DFT results

We ran r²SCAN+rVV10 on a surface O atom (bonded to H and Si, and to Al of the adsorbate; 0.2 Å above the adsorbate-free surface's top heavy atom) beside the adsorbed product of the step O-SiMe3* + Al2Me6 → O-Al2Me5* + SiMe4 (earlier: SiMe3(NMe2) binds at O-H and loses NMe2 as HNMe2) on hydroxylated α-cristobalite SiO$_2$(101) (single silanols, 4.9 OH/nm²) (adsorbate coverage of 0.61 per nm²) (remark: the product may have lower forms) and found that its r(O-H) is 0.97 Å, its r(O-Si) is 1.68 Å and its oxygen–aluminum bond distance to the adsorbate is 1.98 Å.
When a surface O atom (bonded to H and Al, and to Ti of the adsorbate; 0.7 Å below the adsorbate-free surface's top heavy atom) beside intact adsorbed TiBr4 on amorphous Al$_2$O$_3$ with 7.2 OH groups/nm² (adsorbate coverage of 0.90 per nm²) is calculated with r²SCAN+rVV10 (remark: one small patch, and a learned potential made the glass; the surface is metastable, as it has a lower form; partly dissociated, with a bond stretched by over 18%; a bond of the surface opens), the r(O-H) is 0.96 Å, the r(O-Al) is 1.82 Å and the oxygen–titanium bond distance to the adsorbate is 1.97 Å.
When an O atom (in C9H17HfN2O3; bonded to H and O, and to Hf of the surface; donating an H bond to O) of the adsorbed product of the step O-Hf(C5H5)(NMe2)2* + O3 → O-Hf(C5H5)(NMe2)(NMeCH2-OOOH)* (earlier: HfCp(NMe2)3 binds at O-H and loses NMe2 as HNMe2) on hydroxylated monoclinic HfO2(-111), with 2.3 terminal OH and 2.3 bridging OH per nm² (coverage 0.76 per nm²) is calculated with r²SCAN+rVV10 (remark: the product may have lower forms), the r(O-H) is 1.02 Å, the oxygen–oxygen bond length is 1.45 Å, the distance from adsorbate O to the bonded surface Hf atom is 2.44 Å, the d(H···O) of the donated H-bond is 1.52 Å and the height relative to the topmost heavy atom of the surface before adsorption is 0.4 Å.